- Co4Sb3AsS4 (space group P1, no. 1): r²SCAN+rVV10 effective mass of electrons 2.41 m_0
- Hg3As2BrCl (space group P1, no. 1): LDA effective mass of electrons 0.17 m_0